First-principles data

Crystal & Symmetry & Case & Method & Result \\
\hline
LaBiO4 & C2/c & (001) surface, 4.1 Å film & HSE06 hybrid DFT & nearest-neighbor distance averaged over all atoms 2.128 angstrom; distance between the top and bottom atomic planes of the slab 2.435 angstrom; shortest interatomic distance 2.064 angstrom \\
Ni8Pt2Fe & C2/m, No. 12 & - & MACE-MPA-0 (machine-learned potential) & K0 215 GPa \\
Ni4Pt2FeMn & C2/m, No. 12 & Zn-for-Fe substitution, 1 in every 4 substituted & r2SCAN meta-GGA & a 5.413 angstrom; b 5.411 angstrom; c-axis lattice parameter 7.345 angstrom; average distance from the impurity site to the 12 nearest atoms 2.597 angstrom; per-atom volume change ΔV/V0 0.075 % \\
Ga2Zn2Ca2Ba(11-20) & R-3m, No. 166 & 4.5 Å thick film & r2SCAN meta-GGA & density of states within about 0.2 eV of the Fermi energy 0.534 states/eV per atom \\